LAK on r2SCAN geometries gives an In atom (bonded to 5 O at 2.05 to 2.42 Å) in low-density a-InGaZnO4 model with ρ = 4.75 g·cm⁻³ (defect-free, quenched sample 7) (remark: such values missed their lab check, which had only other elements; a learned potential made the glass) an indium-115 quadrupolar coupling C_Q of 420 MHz. HSE06 on r2SCAN geometries predicts that an In atom (bonded to 5 O; 2.76 Å from the defect) at an O vacancy (charge 0; the missing O was bonded to 2 In and 2 Ga; nearest metals Ga at 1.8 Å, In at 1.8 Å, Ga at 2.2 Å, In at 2.8 Å and Ga at 3.5 Å) in amorphous oxide of In and Ga in the atomic ratio 1:2 (remark: such values missed their lab check, which had only other elements; a learned potential made the glass; includes a lasting rearrangement of the glass) has an indium-115 quadrupolar coupling C_Q of 489 MHz. LAK on r2SCAN geometries gives an In atom (bonded to 6 O at 2.09 to 2.43 Å) in amorphous oxide of In and Ga in the atomic ratio 1:1 (defect-free, quenched sample 4) (remark: such values missed their lab check, which had only other elements; a learned potential made the glass) an indium-115 quadrupolar coupling C_Q of -161 MHz. HSE06 on r2SCAN geometries gives an In atom (bonded to 6 O; 2.13 Å from the defect) at an O vacancy holding one H (charge -1; as H on metal; the missing O was bonded to 4 Zn; nearest metals Zn at 1.5 Å, Zn at 1.7 Å, In at 2.1 Å, Zn at 2.7 Å and Zn at 3.3 Å) in a-In–Ga–Zn–O with cation ratio In:Ga:Zn = 1:1:4 (remark: such values missed their lab check, which had only other elements; a learned potential made the glass; it may ionize in a larger cell; metals trap two of the electrons, and in HSE06 such forms are almost never as stable as charge +1) an indium-115 quadrupolar coupling C_Q of 300 MHz. HSE06 on r2SCAN geometries gives an In atom (with a share of the trapped electrons; neighbours O at 2.16, 2.21, 2.22 and 2.34 Å; nearest metal In at 2.83 Å; 3.59 Å from the defect) at interstitial H (charge -1; as a hydroxyl; nearest metals Zn at 2.3 Å, In at 2.6 Å, In at 2.7 Å, In at 3.0 Å and In at 3.0 Å) in a-In–Ga–Zn–O with cation ratio In:Ga:Zn = 2:1:1 (remark: such values missed their lab check, which had only other elements; a learned potential made the glass; it may ionize in a larger cell; metals trap two of the electrons, and in HSE06 such forms are almost never as stable as charge +1) an indium-115 quadrupolar coupling C_Q of -238 MHz and an electric field gradient asymmetry parameter of 0.53. LAK on r2SCAN geometries predicts that an In atom (bonded to 5 O; to 6 O without the defect; 2.38 Å from the defect) at an O vacancy holding one H (charge +1; as H on metal; the missing O was bonded to 3 In and 1 Ga; nearest metals Ga at 1.8 Å, In at 2.3 Å, In at 2.4 Å, In at 2.8 Å and In at 3.7 Å) in amorphous oxide of In and Ga in the atomic ratio 3:1 (remark: such values missed their lab check, which had only other elements; a learned potential made the glass) has an indium-115 quadrupolar coupling C_Q of 192 MHz. r²SCAN predicts that an In atom (bonded to 6 O at 2.14 to 2.27 Å) (the higher in coupling of 2 such) in amorphous In-Zn oxide (In:Zn = 1:2) (defect-free, quenched sample 2) (remark: such values missed their lab check, which had only other elements; a learned potential made the glass) has an indium-115 quadrupolar coupling C_Q of 106 MHz and an electric field gradient asymmetry parameter of 0.48. r²SCAN predicts that an In atom (bonded to 5 O at 2.09 to 2.24 Å) in amorphous In-Ga-Zn oxide (In:Ga:Zn = 2:2:1) (defect-free, quenched sample 8) (remark: such values missed their lab check, which had only other elements; a learned potential made the glass) has an indium-115 quadrupolar coupling C_Q of 193 MHz and an electric field gradient asymmetry parameter of 0.81. r2SCAN with semicore states gives an In atom (bonded to 5 O at 2.05 to 2.32 Å) in a-In–Ga–Zn–O with cation ratio In:Ga:Zn = 1:3:2 (defect-free, quenched sample 7) (remark: such values missed their lab check, which had only other elements; a learned potential made the glass) an indium-115 quadrupolar coupling C_Q of -380 MHz. HSE06 on r2SCAN geometries predicts that an In atom (bonded to 6 O; 2.91 Å from the defect) at interstitial H (charge +1; as a hydroxyl; nearest metals Zn at 2.3 Å, Zn at 2.4 Å, Zn at 2.8 Å, In at 2.9 Å and Zn at 2.9 Å) in a-In–Ga–Zn–O with cation ratio In:Ga:Zn = 4:2:3 (remark: such values missed their lab check, which had only other elements; a learned potential made the glass) has an indium-115 quadrupolar coupling C_Q of -274 MHz. HSE06 on r2SCAN geometries predicts that an In atom (bonded to 6 O; 2.88 Å from the defect) at interstitial H (charge -1; as H on metal; nearest metals In at 1.9 Å, In at 2.3 Å, In at 2.9 Å, Ga at 3.1 Å and Ga at 3.4 Å) in a-In–Ga–Zn–O with cation ratio In:Ga:Zn = 10:1:1 (remark: such values missed their lab check, which had only other elements; a learned potential made the glass; usually not the lowest form at this charge) has an indium-115 quadrupolar coupling C_Q of 223 MHz. r²SCAN predicts that an In atom (bonded to 5 O; 3.92 Å from the defect) at interstitial H (charge -1; as H on metal; nearest metals Zn at 1.6 Å, Zn at 1.7 Å, In at 2.7 Å, Zn at 2.7 Å and In at 2.8 Å) in amorphous oxide of In and Zn in the atomic ratio 1:3 (remark: such values missed their lab check, which had only other elements; a learned potential made the glass; usually not the lowest form at this charge) has an indium-115 quadrupolar coupling C_Q of 260 MHz and an electric field gradient asymmetry parameter of 0.12. HSE06 on r2SCAN geometries gives an In atom (bonded to 6 O; 3.74 Å from the defect) at an O vacancy (charge +2; the missing O was bonded to 3 In and 1 Zn; nearest metals In at 2.1 Å, Zn at 2.1 Å, In at 2.3 Å, In at 2.7 Å and In at 3.3 Å) in a-In–Ga–Zn–O with cation ratio In:Ga:Zn = 2:1:2 (remark: such values missed their lab check, which had only other elements; a learned potential made the glass) an indium-115 quadrupolar coupling C_Q of 190 MHz. LAK on r2SCAN geometries gives an In atom (bonded to 6 O at 2.07 to 2.61 Å) in amorphous In-Ga-Zn oxide (In:Ga:Zn = 5:1:3) (defect-free, quenched sample 2) (remark: such values missed their lab check, which had only other elements; a learned potential made the glass) an indium-115 quadrupolar coupling C_Q of -278 MHz. HSE06 on r2SCAN geometries gives an In atom (bonded to 5 O; to 6 O without the defect; 3.44 Å from the defect) at an O vacancy (charge +2; the missing O was bonded to 1 In, 1 Ga and 1 Zn; nearest metals Zn at 2.4 Å, Ga at 2.7 Å, In at 2.8 Å, Zn at 3.2 Å and Zn at 3.3 Å) in amorphous In-Ga-Zn oxide (In:Ga:Zn = 5:1:6) (remark: such values missed their lab check, which had only other elements; a learned potential made the glass; the sign means little, as η is near 1) an indium-115 quadrupolar coupling C_Q of -215 MHz. r²SCAN gives an In atom (bonded to 5 O; 3.52 Å from the defect) at an O vacancy holding one H (charge +1; as H on metal; the missing O was bonded to 2 In and 1 Ga; nearest metals Ga at 1.7 Å, In at 2.1 Å, In at 3.3 Å, In at 3.5 Å and Ga at 3.6 Å) in a-In–Ga–Zn–O with cation ratio In:Ga:Zn = 2:3:1 (remark: such values missed their lab check, which had only other elements; a learned potential made the glass) an indium-115 quadrupolar coupling C_Q of -238 MHz and an electric field gradient asymmetry parameter of 0.42. r²SCAN gives an In atom (with a share of the trapped electrons; neighbours O at 2.12, 2.23, 2.29 and 2.51 Å; H at 2.33 Å; nearest metal In at 2.98 Å; 2.1 Å from the defect) at an O vacancy holding one H (charge -1; as H on metal; the missing O was bonded to 2 In and 1 Zn; nearest metals Zn at 1.8 Å, In at 2.1 Å, In at 2.3 Å, In at 3.3 Å and In at 3.4 Å) in a-In–Ga–Zn–O with cation ratio In:Ga:Zn = 2:1:3 (remark: such values missed their lab check, which had only other elements; a learned potential made the glass; metals trap two of the electrons, and in HSE06 such forms are almost never as stable as charge +1; includes a lasting rearrangement of the glass; the sign means little, as η is near 1) an indium-115 quadrupolar coupling C_Q of 230 MHz and an electric field gradient asymmetry parameter of 0.96. LAK on r2SCAN geometries gives an In atom (bonded to 6 O at 2.04 to 2.34 Å) in In2O3 in the amorphous phase (defect-free, quenched sample 3) (remark: such values missed their lab check, which had only other elements; a learned potential made the glass) an indium-115 quadrupolar coupling C_Q of -235 MHz. r²SCAN predicts that an In atom (bonded to 6 O; 3.87 Å from the defect) at an O vacancy holding one H (charge +1; as H on metal; the missing O was bonded to 1 In and 3 Ga; nearest metals Ga at 2.0 Å, In at 2.3 Å, Ga at 2.4 Å, Ga at 2.9 Å and In at 3.6 Å) in amorphous oxide of In and Ga in the atomic ratio 1:5 (remark: such values missed their lab check, which had only other elements; a learned potential made the glass) has an indium-115 quadrupolar coupling C_Q of -181 MHz and an electric field gradient asymmetry parameter of 0.45. r²SCAN predicts that an In atom (bonded to 6 O at 2.06 to 2.40 Å) in amorphous In-Ga-Zn oxide (In:Ga:Zn = 3:1:1) (defect-free, quenched sample 3) (remark: such values missed their lab check, which had only other elements; a learned potential made the glass) has an indium-115 quadrupolar coupling C_Q of -241 MHz and an electric field gradient asymmetry parameter of 0.67.